Simulation summary

amorphous mixed oxide of indium, gallium and zinc in the atomic proportions 1:3:2, Ga atom (bonded to 4 O; 3.69 Å from the defect) at interstitial H (charge +1; as a hydroxyl; nearest metals Zn at 2.2 Å, Zn at 2.4 Å, Ga at 2.4 Å, Zn at 2.5 Å and Zn at 2.5 Å) | DFT (r2SCAN) (remark: not checked against measurements; a learned potential made the glass; without the cell's charged background, about 0.2 eV higher per unit of positive charge; with the core hole its sign may differ) | initial-state gallium 1s core-electron binding energy minus its mean value in the film without defects 0.06 eV | initial-state ΔBE(Ga 1s) vs. the same atom without the defect -0.03 eV
amorphous InGaZnO4 (cooled at 270 K/ps), Ga atom (bonded to 4 O; 3.48 Å from the defect) at interstitial H (charge -1; as a hydroxyl; nearest metals Ga at 2.2 Å, In at 2.6 Å, In at 2.6 Å, Zn at 2.9 Å and In at 3.4 Å) | DFT (r2SCAN) (remark: not checked against measurements; a learned potential made the glass; it may ionize in a larger cell; metals trap two of the electrons, and in HSE06 such forms are almost never as stable as charge +1; without the cell's charged background, about 0.2 eV higher per unit of positive charge; with the core hole its sign may differ) | initial-state gallium 1s core-electron binding energy minus its mean value in the film without defects 0.35 eV | initial-state ΔBE(Ga 1s) vs. the same atom without the defect 0.17 eV
amorphous mixed oxide of indium, gallium and zinc in the atomic proportions 1:3:6, Ga atom (bonded to 4 O; 3.65 Å from the defect) at an O vacancy (charge 0; the missing O was bonded to 1 Ga and 3 Zn; nearest metals Zn at 1.5 Å, Ga at 1.5 Å, Zn at 2.0 Å, Zn at 2.3 Å and Zn at 3.4 Å) | DFT (r2SCAN) (remark: not checked against measurements; a learned potential made the glass; with the core hole its sign may differ) | initial-state gallium 1s core-electron binding energy minus its mean value in the film without defects 0.12 eV | initial-state ΔBE(Ga 1s) vs. the same atom without the defect -0.05 eV
amorphous Ga2O3, Ga atom (bonded to 4 O; 3.14 Å from the defect) at an O vacancy (charge 0; the missing O was bonded to 3 Ga; nearest metals Ga at 1.6 Å, Ga at 1.6 Å, Ga at 3.0 Å, Ga at 3.1 Å and Ga at 3.8 Å) | DFT (r2SCAN) (remark: not checked against measurements; a learned potential made the glass; with the core hole its sign may differ) | initial-state gallium 1s core-electron binding energy minus its mean value in the film without defects -0.48 eV | initial-state ΔBE(Ga 1s) vs. the same atom without the defect -0.39 eV
a-InGaO (In:Ga = 1:1), Ga atom (bonded to 4 O; 1.83 Å from the defect) at an O vacancy (charge +2; the missing O was bonded to 1 In and 2 Ga; nearest metals Ga at 1.7 Å, Ga at 1.8 Å, In at 2.1 Å, Ga at 3.0 Å and Ga at 3.2 Å) | DFT (r2SCAN) (remark: not checked against measurements; a learned potential made the glass; without the cell's charged background, about 0.2 eV higher per unit of positive charge; with the core hole its sign may differ) | initial-state gallium 1s core-electron binding energy minus its mean value in the film without defects -0.09 eV | initial-state ΔBE(Ga 1s) vs. the same atom without the defect -0.08 eV
amorphous In-Ga oxide (In:Ga = 3:1), Ga atom (bonded to 4 O; 3.16 Å from the defect) at an O vacancy holding one H (charge +1; as H on metal; the missing O was bonded to 3 In and 1 Ga; nearest metals In at 2.1 Å, In at 2.4 Å, In at 2.5 Å, Ga at 3.2 Å and Ga at 3.4 Å) | DFT (r2SCAN) (remark: not checked against measurements; a learned potential made the glass; includes a lasting rearrangement of the glass; without the cell's charged background, about 0.2 eV higher per unit of positive charge; with the core hole its sign may differ) | initial-state gallium 1s core-electron binding energy minus its mean value in the film without defects 0.24 eV | initial-state ΔBE(Ga 1s) vs. the same atom without the defect 0.20 eV
amorphous mixed oxide of indium, gallium and zinc in the atomic proportions 1:2:1, Ga atom (with a share of the trapped electrons; neighbours O at 1.87, 1.88 and 1.93 Å; nearest metal In at 2.56 Å; 4.06 Å from the defect) at interstitial H (charge -1; as a hydroxyl; nearest metals Zn at 2.3 Å, Ga at 2.4 Å, Zn at 2.9 Å, In at 2.9 Å and Ga at 3.0 Å) | DFT (r2SCAN) (remark: not checked against measurements; a learned potential made the glass; metals trap two of the electrons, and in HSE06 such forms are almost never as stable as charge +1; includes a lasting rearrangement of the glass; without the cell's charged background, about 0.2 eV higher per unit of positive charge; with the core hole its sign may differ) | initial-state gallium 1s core-electron binding energy minus its mean value in the film without defects 0.00 eV | initial-state ΔBE(Ga 1s) vs. the same atom without the defect 0.27 eV
amorphous mixed oxide of indium, gallium and zinc in the atomic proportions 2:1:3, Ga atom (bonded to 5 O; to 4 O without the defect; 3.83 Å from the defect) at an O vacancy holding one H (charge -1; as H on metal; the missing O was bonded to 2 In and 2 Zn; nearest metals Zn at 1.9 Å, In at 1.9 Å, Zn at 2.3 Å, In at 2.6 Å and Zn at 3.7 Å) | DFT (r2SCAN) (remark: not checked against measurements; a learned potential made the glass; it may ionize in a larger cell; metals trap two of the electrons, and in HSE06 such forms are almost never as stable as charge +1; without the cell's charged background, about 0.2 eV higher per unit of positive charge; with the core hole its sign may differ) | initial-state gallium 1s core-electron binding energy minus its mean value in the film without defects -0.32 eV | initial-state ΔBE(Ga 1s) vs. the same atom without the defect -0.22 eV
amorphous mixed oxide of indium, gallium and zinc in the atomic proportions 2:1:1, Ga atom (bonded to 4 O; 3.86 Å from the defect) at an O vacancy holding one H (charge -1; as H on metal; the missing O was bonded to 2 In and 1 Ga; nearest metals In at 1.9 Å, Ga at 2.1 Å, In at 2.3 Å, Zn at 2.7 Å and Zn at 3.2 Å) | DFT (r2SCAN) (remark: not checked against measurements; a learned potential made the glass; it may ionize in a larger cell; metals trap two of the electrons, and in HSE06 such forms are almost never as stable as charge +1; without the cell's charged background, about 0.2 eV higher per unit of positive charge; with the core hole its sign may differ) | initial-state gallium 1s core-electron binding energy minus its mean value in the film without defects 0.12 eV | initial-state ΔBE(Ga 1s) vs. the same atom without the defect -0.11 eV
amorphous mixed oxide of indium, gallium and zinc in the atomic proportions 4:2:3, Ga atom (bonded to 5 O; 3.81 Å from the defect) at an O vacancy holding two H (charge 0; as two H on metals; the missing O was bonded to 4 In; nearest metals In at 2.1 Å, In at 2.2 Å, In at 2.6 Å, In at 2.6 Å and In at 3.3 Å) | DFT (r2SCAN) (remark: not checked against measurements; a learned potential made the glass; with the core hole its sign may differ) | initial-state gallium 1s core-electron binding energy minus its mean value in the film without defects -0.14 eV | initial-state ΔBE(Ga 1s) vs. the same atom without the defect 0.01 eV
amorphous mixed oxide of indium, gallium and zinc in the atomic proportions 5:1:6, Ga atom (bonded to 4 O; 2.67 Å from the defect) at an O vacancy (charge +2; the missing O was bonded to 1 In, 1 Ga and 1 Zn; nearest metals Zn at 2.4 Å, Ga at 2.7 Å, In at 2.8 Å, Zn at 3.2 Å and Zn at 3.3 Å) | DFT (r2SCAN) (remark: not checked against measurements; a learned potential made the glass; without the cell's charged background, about 0.2 eV higher per unit of positive charge; with the core hole its sign may differ) | initial-state gallium 1s core-electron binding energy minus its mean value in the film without defects -0.08 eV | initial-state ΔBE(Ga 1s) vs. the same atom without the defect 0.04 eV
amorphous In-Ga-Zn oxide (In:Ga:Zn = 1:1:4), Ga atom (bonded to 4 O; 2.44 Å from the defect) at interstitial H (charge -1; as a hydroxyl; nearest metals Ga at 2.4 Å, Zn at 2.5 Å, Zn at 2.6 Å, Ga at 2.8 Å and Ga at 3.0 Å) | DFT (r2SCAN) (remark: not checked against measurements; a learned potential made the glass; it may ionize in a larger cell; metals trap two of the electrons, and in HSE06 such forms are almost never as stable as charge +1; without the cell's charged background, about 0.2 eV higher per unit of positive charge; with the core hole its sign may differ) | initial-state gallium 1s core-electron binding energy minus its mean value in the film without defects 0.14 eV | initial-state ΔBE(Ga 1s) vs. the same atom without the defect -0.13 eV
amorphous In-Ga-Zn oxide (In:Ga:Zn = 3:1:1), Ga atom (bonded to 5 O; 3.61 Å from the defect) at an O vacancy holding one H (charge +1; as H on metal; the missing O was bonded to 3 In; nearest metals In at 2.1 Å, In at 2.1 Å, In at 2.1 Å, Ga at 3.5 Å and In at 3.8 Å) | DFT (r2SCAN) (remark: not checked against measurements; a learned potential made the glass; without the cell's charged background, about 0.2 eV higher per unit of positive charge; with the core hole its sign may differ) | initial-state gallium 1s core-electron binding energy minus its mean value in the film without defects 0.21 eV | initial-state ΔBE(Ga 1s) vs. the same atom without the defect -0.03 eV
amorphous mixed oxide of indium, gallium and zinc in the atomic proportions 1:4:1, Ga atom (bonded to 4 O; 3.24 Å from the defect) at interstitial H (charge -1; as H on metal; nearest metals Ga at 1.6 Å, Ga at 1.7 Å, Ga at 2.9 Å, Ga at 3.1 Å and Ga at 3.2 Å) | DFT (r2SCAN) (remark: not checked against measurements; a learned potential made the glass; usually not the lowest form at this charge; without the cell's charged background, about 0.2 eV higher per unit of positive charge; with the core hole its sign may differ) | initial-state gallium 1s core-electron binding energy minus its mean value in the film without defects -0.56 eV | initial-state ΔBE(Ga 1s) vs. the same atom without the defect -0.28 eV
a-InGaO (In:Ga = 1:5), Ga atom (bonded to 4 O; 2.48 Å from the defect) at interstitial H (charge +1; as a hydroxyl; nearest metals Ga at 2.4 Å, Ga at 2.5 Å, In at 2.5 Å, Ga at 2.8 Å and Ga at 2.9 Å) | DFT (r2SCAN) (remark: not checked against measurements; a learned potential made the glass; without the cell's charged background, about 0.2 eV higher per unit of positive charge; with the core hole its sign may differ) | initial-state gallium 1s core-electron binding energy minus its mean value in the film without defects 0.17 eV | initial-state ΔBE(Ga 1s) vs. the same atom without the defect 0.19 eV
a-GaZnO (Ga:Zn = 1:1), Ga atom (bonded to 4 O; 3.84 Å from the defect) at an O vacancy holding one H (charge +1; as H on metal; the missing O was bonded to 3 Ga; nearest metals Ga at 1.7 Å, Ga at 2.0 Å, Ga at 2.7 Å, Zn at 3.2 Å and Zn at 3.2 Å) | DFT (r2SCAN) (remark: not checked against measurements; a learned potential made the glass; without the cell's charged background, about 0.2 eV higher per unit of positive charge; with the core hole its sign may differ) | initial-state gallium 1s core-electron binding energy minus its mean value in the film without defects -0.37 eV | initial-state ΔBE(Ga 1s) vs. the same atom without the defect -0.06 eV
a-GaZnO (Ga:Zn = 1:2), Ga atom (bonded to 4 O; 2.63 Å from the defect) at interstitial H (charge -1; as H on metal; nearest metals Zn at 1.7 Å, Zn at 1.7 Å, Zn at 2.6 Å, Ga at 2.6 Å and Zn at 3.4 Å) | DFT (r2SCAN) (remark: not checked against measurements; a learned potential made the glass; usually not the lowest form at this charge; without the cell's charged background, about 0.2 eV higher per unit of positive charge; with the core hole its sign may differ) | initial-state gallium 1s core-electron binding energy minus its mean value in the film without defects 0.07 eV | initial-state ΔBE(Ga 1s) vs. the same atom without the defect -0.02 eV
a-InGaO (In:Ga = 1:2), Ga atom (bonded to 4 O; 3.80 Å from the defect) at an O vacancy (charge +2; the missing O was bonded to 1 In and 2 Ga; nearest metals Ga at 1.8 Å, Ga at 2.2 Å, In at 2.7 Å, Ga at 3.5 Å and Ga at 3.5 Å) | DFT (r2SCAN) (remark: not checked against measurements; a learned potential made the glass; includes a lasting rearrangement of the glass; without the cell's charged background, about 0.2 eV higher per unit of positive charge; with the core hole its sign may differ) | initial-state gallium 1s core-electron binding energy minus its mean value in the film without defects 0.01 eV | initial-state ΔBE(Ga 1s) vs. the same atom without the defect -0.14 eV
amorphous In-Ga oxide (In:Ga = 2:1), Ga atom (neighbours O at 1.89, 1.91, 2.02, 2.03, 2.10 and 2.23 Å; nearest metal Ga at 2.99 Å; 2.65 Å from the defect) at interstitial H (charge +1; as a hydroxyl; nearest metals Ga at 2.5 Å, Ga at 2.6 Å, Ga at 2.6 Å, In at 2.8 Å and In at 2.9 Å) | DFT (r2SCAN) (remark: not checked against measurements; a learned potential made the glass; without the cell's charged background, about 0.2 eV higher per unit of positive charge; with the core hole its sign may differ) | initial-state gallium 1s core-electron binding energy minus its mean value in the film without defects 0.28 eV | initial-state ΔBE(Ga 1s) vs. the same atom without the defect 0.27 eV
a-GaZnO (Ga:Zn = 2:1), Ga atom (with a share of the trapped electrons; neighbours O at 1.86, 1.86 and 2.10 Å; nearest metal Ga at 2.38 Å; 2.36 Å from the defect) at interstitial H (charge -1; as a hydroxyl; nearest metals Ga at 2.4 Å, Ga at 2.4 Å, Ga at 2.5 Å, Ga at 2.5 Å and Ga at 2.6 Å) | DFT (r2SCAN) (remark: not checked against measurements; a learned potential made the glass; metals trap two of the electrons, and in HSE06 such forms are almost never as stable as charge +1; without the cell's charged background, about 0.2 eV higher per unit of positive charge; with the core hole its sign may differ) | initial-state gallium 1s core-electron binding energy minus its mean value in the film without defects 0.24 eV | initial-state ΔBE(Ga 1s) vs. the same atom without the defect 0.22 eV
amorphous mixed oxide of indium, gallium and zinc in the atomic proportions 2:1:2, Ga atom (bonded to 4 O; 3.77 Å from the defect) at an O vacancy holding one H (charge -1; as H on metal; the missing O was bonded to 1 In, 1 Ga and 1 Zn; nearest metals Ga at 1.8 Å, Zn at 2.0 Å, In at 2.5 Å, Zn at 3.0 Å and Zn at 3.3 Å) | DFT (r2SCAN) (remark: not checked against measurements; a learned potential made the glass; it may ionize in a larger cell; metals trap two of the electrons, and in HSE06 such forms are almost never as stable as charge +1; includes a lasting rearrangement of the glass; without the cell's charged background, about 0.2 eV higher per unit of positive charge; with the core hole its sign may differ) | initial-state gallium 1s core-electron binding energy minus its mean value in the film without defects 0.10 eV | initial-state ΔBE(Ga 1s) vs. the same atom without the defect 0.32 eV
amorphous In-Ga-Zn oxide (In:Ga:Zn = 3:2:1), Ga atom (bonded to 4 O; 3.37 Å from the defect) at an O vacancy (charge +2; the missing O was bonded to 2 In and 1 Ga; nearest metals In at 2.2 Å, Ga at 2.3 Å, In at 2.6 Å, In at 3.0 Å and Ga at 3.4 Å) | DFT (r2SCAN) (remark: not checked against measurements; a learned potential made the glass; without the cell's charged background, about 0.2 eV higher per unit of positive charge; with the core hole its sign may differ) | initial-state gallium 1s core-electron binding energy minus its mean value in the film without defects 0.12 eV | initial-state ΔBE(Ga 1s) vs. the same atom without the defect -0.03 eV
a-GaZnO (Ga:Zn = 5:1), Ga atom (bonded to 5 O; 3.20 Å from the defect) at interstitial H (charge -1; as H on metal; nearest metals Zn at 1.7 Å, Ga at 1.7 Å, Zn at 3.1 Å, Ga at 3.2 Å and Zn at 3.2 Å) | DFT (r2SCAN) (remark: not checked against measurements; a learned potential made the glass; usually not the lowest form at this charge; includes a lasting rearrangement of the glass; without the cell's charged background, about 0.2 eV higher per unit of positive charge; with the core hole its sign may differ) | initial-state gallium 1s core-electron binding energy minus its mean value in the film without defects -0.28 eV | initial-state ΔBE(Ga 1s) vs. the same atom without the defect -0.37 eV
amorphous mixed oxide of indium, gallium and zinc in the atomic proportions 5:1:3, Ga atom (bonded to 5 O; 2.94 Å from the defect) at interstitial H (charge -1; as a hydroxyl; nearest metals Zn at 2.4 Å, In at 2.6 Å, Zn at 2.6 Å, In at 2.7 Å and Zn at 2.9 Å) | DFT (r2SCAN) (remark: not checked against measurements; a learned potential made the glass; it may ionize in a larger cell; metals trap two of the electrons, and in HSE06 such forms are almost never as stable as charge +1; includes a lasting rearrangement of the glass; without the cell's charged background, about 0.2 eV higher per unit of positive charge; with the core hole its sign may differ) | initial-state gallium 1s core-electron binding energy minus its mean value in the film without defects 0.36 eV | initial-state ΔBE(Ga 1s) vs. the same atom without the defect 0.13 eV